{"compound": "La2ScAlO6", "space_group": "P4/mmm, tetragonal", "method": "r²SCAN", "calculated minimum vertical band gap [eV]": 3.413}
{"compound": "TaW", "space_group": "Cmmm", "system": "-3% uniaxial strain along [010]", "method": "r²SCAN", "electronic density of states near the Fermi level (within about 0.2 eV) [states/eV per atom]": 0.755, "mean Fermi speed [10⁵ m/s]": 6.333, "total energy per atom referenced to zero strain [meV per atom]": 8.083, "σ (uniaxial, tension positive) [GPa]": -5.191}